First-principles data

When valence-band holes in Ag2BaSe4Si (I222) is calculated with HSE06 + spin-orbit coupling, the peak τ-scaled power factor σS²/τ at 300 K is 2.5 ×10¹⁰ W/(m K² s), the peak τ-scaled power factor σS²/τ at 600 K is 6.9 ×10¹⁰ W/(m K² s) and the peak τ-scaled power factor σS²/τ at 900 K is 12 ×10¹⁰ W/(m K² s). When electrons in Ba(OH)2·3H2O (Pnma) is calculated with HSE06 + spin-orbit coupling, the peak τ-scaled power factor σS²/τ at 300 K is 2.8 ×10¹⁰ W/(m K² s), the peak τ-scaled power factor σS²/τ at 600 K is 7.9 ×10¹⁰ W/(m K² s) and the peak τ-scaled power factor σS²/τ at 900 K is 15 ×10¹⁰ W/(m K² s).